Computed values

1. dimer-reconstructed Si(100)-(2×1) surface with each dimer atom capped by one H, etch step H2O2(g) → H2O (near the surface, with no covalent bond to it) + O (on the site's own Si and its neighbour Si), with the surface's Si-Si parted (the first reaction of H2O2 near the Si-Si back bond of (*O)(*Si)(*SiH)SiH; O inserted in one of its back bonds), 1.18 nm² supercell: HSE06-D3(BJ)//r²SCAN+rVV10 (remark: not checked against measurements) adsorption energy before reaction (negative if bound) -0.30 eV, reaction energy (from the separated reactants to the product) -5.65 eV